Simulation summary

Formula; Space group; Functional; 450 nm reflectance [%]; 550 nm reflectance [%]; 633 nm reflectance [%]; 650 nm reflectance [%]
C1 Rh6 Zr2; No. 225; DFT-r2SCAN; 54; 49; 53; 54
Bi2 Cu2 O4 Sc1 Te2; No. 139; r2SCAN+rVV10; 33; 27; 23; 21
Ti2VRh; P4/mmm; DFT-r2SCAN; 46; 53; 58; 59
Ca1 Rh2 Si2 Sr1; No. 99; DFT-r2SCAN; 33; 47; 52; 52